Simulation summary

| Crystal | System | Method | Remark | Change in adsorption energy from the clean surface (positive if weaker) [eV] |
|---|---|---|---|---|
| MoOF4 adsorbed on the Mo(110) surface precovered with 10.7 × 10^14 F atoms/cm² | 1.12 nm² of surface per periodic cell | r2SCAN+rVV10//rev-vdW-DF2 | the same calculation in rev-vdW-DF2 missed its lab check on clean surfaces; the layer rearranges into a higher form than its reference, and a lower one may exist; an adsorbed state may be short-lived; it may split as it lands; the layer has a lower arrangement that the search missed | 1.20 |
| CH3OH on the Ru(0001) surface at a 2,3-dimethyl-1,3-butadiene precoverage of 1.3 molecules nm⁻² | 1.59 nm² cell, dmbd: 2,3-dimethylbutadiene | r2SCAN+rVV10//rev-vdW-DF2 | the same calculation in rev-vdW-DF2 missed its lab check on clean surfaces; the clean surface's cell may differ in width | 0.14 |
| HCOO on Rh(111) in the presence of preadsorbed acac (1.9 ligands/nm²) | 1.57 nm² cell, acac: acetylacetonate | rev-vdW-DF2 | this method missed its lab check on clean surfaces; the clean surface's cell may differ in width | -0.10 |